Calculated properties

| Compound | Case | Method | Remark | Result |
|---|---|---|---|---|
| elementary step SiHCl* + * → SiCl* + H* on C54-TiSi2(111) with Si termination | - | harmonic transition-state theory on optB88-vdW//rev-vdW-DF2 | the same calculation in rev-vdW-DF2 missed its lab check on barriers | log10(k_1/s⁻¹), forward step, T = 200 °C 6.7; log10(k_1/s⁻¹), forward step, T = 300 °C 7.7; log10(k_1/s⁻¹), forward step, T = 400 °C 8.5; common logarithm of the rate constant of the back reaction in s⁻¹ per site, at 300 °C and unit coverages 9.3 |
| surface reaction MoO(CH2CHCH2)_ads → MoO_ads + CH2CHCH2_ads over Mo(321) | - | harmonic transition-state theory on r²SCAN+rVV10//rev-vdW-DF2 | the same calculation in rev-vdW-DF2 missed its lab check on barriers | log10(k_1/s⁻¹), forward step, T = 200 °C 7.8; log10(k_1/s⁻¹), forward step, T = 300 °C 8.7; log10(k_1/s⁻¹), forward step, T = 400 °C 9.4; common logarithm of the rate constant of the back reaction in s⁻¹ per site, at 300 °C and unit coverages 5.3 |
| surface reaction CHCO_ads → CH_ads + CO_ads over Ru(0001) | - | harmonic transition-state theory on r²SCAN+rVV10//rev-vdW-DF2 | the same calculation in rev-vdW-DF2 missed its lab check on barriers | log10(k_1/s⁻¹), forward step, T = 200 °C 9.3; log10(k_1/s⁻¹), forward step, T = 300 °C 10.1; log10(k_1/s⁻¹), forward step, T = 400 °C 10.6; common logarithm of the rate constant of the back reaction in s⁻¹ per site, at 300 °C and unit coverages 0.7 |
| H transfer from H2O2* to hfac* to form Hhfac* and OOH* on the Rh(111) surface | Hhfac: hexafluoroacetylacetone (enol), hfac: hexafluoroacetylacetonate | harmonic transition-state theory on optB88-vdW//rev-vdW-DF2 | the same calculation in rev-vdW-DF2 missed its lab check on barriers; a lower minimum lies just before the saddle | log10 k_fwd (s⁻¹ per site, unit coverages) at 200 °C 10.7; log10 k_fwd (s⁻¹ per site, unit coverages) at 300 °C 10.8; log10 k_fwd (s⁻¹ per site, unit coverages) at 400 °C 10.9 |
| the reaction OSiO* → SiO* + O* on Si-terminated CoSi2(111) | - | harmonic transition-state theory on rev-vdW-DF2 | this method missed its lab check on barriers | log10(k_1/s⁻¹), forward step, T = 200 °C -0.8; log10(k_1/s⁻¹), forward step, T = 300 °C 1.7; log10(k_1/s⁻¹), forward step, T = 400 °C 3.5; common logarithm of the rate constant of the back reaction in s⁻¹ per site, at 300 °C and unit coverages 11.4 |
| decomposition of surface-bound CH3CH2C(O)CHCCC to surface-bound CH3CHC(O)CHCCC and hydrogen adatom on Ir(211) | - | harmonic transition-state theory on optB88-vdW//rev-vdW-DF2 | the same calculation in rev-vdW-DF2 missed its lab check on barriers | log10(k_1/s⁻¹), forward step, T = 200 °C 4.8; log10(k_1/s⁻¹), forward step, T = 300 °C 6.1; log10(k_1/s⁻¹), forward step, T = 400 °C 7.0; common logarithm of the rate constant of the back reaction in s⁻¹ per site, at 300 °C and unit coverages 2.8 |
| MoCl2(a) + H(a) → MoCl(a) + HCl(a) reaction on the Si-terminated (10-11) slab of hexagonal MoSi2 | - | harmonic transition-state theory on rev-vdW-DF2 | this method missed its lab check on barriers; a bond is so stretched that an adsorbate may be little more than its pieces; the saddle is only one stage's, and another may be higher; the path may not begin at the reactant's pose; DFT didn't follow the whole path | log10 k_fwd (s⁻¹ per site, unit coverages) at 200 °C 0.5; log10 k_fwd (s⁻¹ per site, unit coverages) at 300 °C 2.7; log10 k_fwd (s⁻¹ per site, unit coverages) at 400 °C 4.2 |
| reaction Al(Cp)* → Al* + (Cp)* on Al/Ni-terminated NiAl(110) | - | harmonic transition-state theory on rev-vdW-DF2 | this method missed its lab check on barriers | log10(k_1/s⁻¹), forward step, T = 200 °C -4.5; log10(k_1/s⁻¹), forward step, T = 300 °C -1.5; log10(k_1/s⁻¹), forward step, T = 400 °C 0.6; common logarithm of the rate constant of the back reaction in s⁻¹ per site, at 300 °C and unit coverages 9.2; log10 of the fraction of gas-phase collisions with the surface that lead to reaction at 300 °C 0.0 |